DFT results

With PBEsol, we obtain for the band of the umbrella of CH3 bonded to C (mixed with the C-C stretch of CH2 bonded to C and Ru; scissor of CH2 bonded to C and Ru; the lower in wavenumber of 2 such; one mode per cell) at the reacting site after the step Ru(dmbd)(CO)3 → Ru(dmbd)(CO)2* + CO* (dmbd = 2,3-dimethylbutadiene) on clean Mo(110) (cell area 1.1 nm²) (remark: such values missed their lab check in r2SCAN+rVV10; the product may have lower forms) a harmonic wavenumber of 1304 cm-1.